{"compound": "ZnInAlO4", "space_group": "Cmcm", "system": "O 1s core-level photoemission", "method": "HSE06", "core-electron binding energy (CEBE) measured from the VB top [eV]": 527.24}